Simulation summary

YPd2GeSi [P4/nmm] by DFT-r2SCAN => interband ε2 (3 eV) 7.9, interband ε2 (5 eV) 7.8
Hg4TeSe2S [I-42m] by r²SCAN+rVV10 => interband ε2 (3 eV) 6.9, interband ε2 (5 eV) 7.4
Y3Ag2Al9 [Immm] by DFT-r2SCAN => interband ε2 (0.5 eV) 60, interband ε2 (0.75 eV) 47, interband ε2 (1 eV) 33, interband ε2 (1.25 eV) 39, interband ε2 (1.5 eV) 33, interband ε2 (2 eV) 31
Ga7Hf [Fm-3m, No. 225] by DFT-r2SCAN => interband ε2 (0.5 eV) 221, interband ε2 (0.75 eV) 123, interband ε2 (1 eV) 84, interband ε2 (1.25 eV) 71, interband ε2 (1.5 eV) 46, interband ε2 (2 eV) 22
Ta4CaN6 [Cmcm, No. 63] by DFT-r2SCAN => interband ε2 (0.5 eV) 22, interband ε2 (0.75 eV) 24, interband ε2 (1 eV) 13, interband ε2 (1.25 eV) 12, interband ε2 (1.5 eV) 20, interband ε2 (2 eV) 21
Al7Ag5La [Imm2, No. 44] by DFT-r2SCAN => interband ε2 (3 eV) 17, interband ε2 (5 eV) 4.7
Zn5Au2Ag [I4/mmm, No. 139] by DFT-r2SCAN => interband ε2 (3 eV) 12, interband ε2 (5 eV) 3.1
SnGa3In12 [Pmmm, No. 47] by DFT-r2SCAN => interband ε2 (0.5 eV) 112, interband ε2 (0.75 eV) 67, interband ε2 (1 eV) 50, interband ε2 (1.25 eV) 41, interband ε2 (1.5 eV) 34, interband ε2 (2 eV) 17
Al2Ga2AgCa [P-3m1, No. 164] by DFT-r2SCAN => interband ε2 (0.5 eV) 32, interband ε2 (0.75 eV) 25, interband ε2 (1 eV) 22, interband ε2 (1.25 eV) 21, interband ε2 (1.5 eV) 30, interband ε2 (2 eV) 29
AuHf4N2S [P-6m2] by DFT-r2SCAN => interband ε2 (3 eV) 11, interband ε2 (5 eV) 4.7
GaHf4Se8 [R-3m] by r²SCAN+rVV10 => interband ε2 (3 eV) 7.3, interband ε2 (5 eV) 6.5
GeNb3S6 [P6_3/mcm, No. 193] by DFT-r2SCAN => interband ε2 (3 eV) 11, interband ε2 (5 eV) 14
Ni9Cr2Mo [P4/mmm, No. 123] by DFT-r2SCAN => interband ε2 (0.5 eV) 102, interband ε2 (0.75 eV) 69, interband ε2 (1 eV) 49, interband ε2 (1.25 eV) 43, interband ε2 (1.5 eV) 40, interband ε2 (2 eV) 39
Zn13Rb [Fm-3c, No. 226] by DFT-r2SCAN => interband ε2 (0.5 eV) 28, interband ε2 (0.75 eV) 72, interband ε2 (1 eV) 71, interband ε2 (1.25 eV) 79, interband ε2 (1.5 eV) 53, interband ε2 (2 eV) 32
Zr4SrSe8 [R-3m, No. 166] by r²SCAN+rVV10 => interband ε2 (3 eV) 3.3, interband ε2 (5 eV) 9.0
Cu4Y3Si2 [C2/m, No. 12] by DFT-r2SCAN => interband ε2 (0.5 eV) 34, interband ε2 (0.75 eV) 36, interband ε2 (1 eV) 47, interband ε2 (1.25 eV) 42, interband ε2 (1.5 eV) 27, interband ε2 (2 eV) 11
Sn4ZnBa [Cmcm, No. 63] by DFT-r2SCAN => interband ε2 (3 eV) 17, interband ε2 (5 eV) 4.6
SnLa3O [C2/m, No. 12] by r²SCAN+rVV10 => interband ε2 (0.5 eV) 48, interband ε2 (0.75 eV) 32, interband ε2 (1 eV) 21, interband ε2 (1.25 eV) 19, interband ε2 (1.5 eV) 15, interband ε2 (2 eV) 12
Zn3Ag2Mg3 [Pmmm, No. 47] by DFT-r2SCAN => interband ε2 (3 eV) 7.2, interband ε2 (5 eV) 1.7
RhPdCuZn [F-43m] by DFT-r2SCAN => interband ε2 (0.5 eV) 66, interband ε2 (0.75 eV) 32, interband ε2 (1 eV) 29, interband ε2 (1.25 eV) 25, interband ε2 (1.5 eV) 24, interband ε2 (2 eV) 19
NbSe3 [Cmcm, No. 63] by r²SCAN+rVV10 => interband ε2 (0.5 eV) 17, interband ε2 (0.75 eV) 9.3, interband ε2 (1 eV) 9.4, interband ε2 (1.25 eV) 6.7, interband ε2 (1.5 eV) 6.9, interband ε2 (2 eV) 5.0
Rh5TaSc2B2 [P4/mbm, No. 127] by DFT-r2SCAN => interband ε2 (0.5 eV) 39, interband ε2 (0.75 eV) 31, interband ε2 (1 eV) 27, interband ε2 (1.25 eV) 21, interband ε2 (1.5 eV) 16, interband ε2 (2 eV) 18
CuRh2Y2Si3 [Amm2, No. 38] by DFT-r2SCAN => interband ε2 (0.5 eV) 41, interband ε2 (0.75 eV) 38, interband ε2 (1 eV) 25, interband ε2 (1.25 eV) 22, interband ε2 (1.5 eV) 20, interband ε2 (2 eV) 14
Ga3RhSc2 [P6_3/mmc, No. 194] by DFT-r2SCAN => interband ε2 (0.5 eV) 49, interband ε2 (0.75 eV) 43, interband ε2 (1 eV) 34, interband ε2 (1.25 eV) 30, interband ε2 (1.5 eV) 32, interband ε2 (2 eV) 23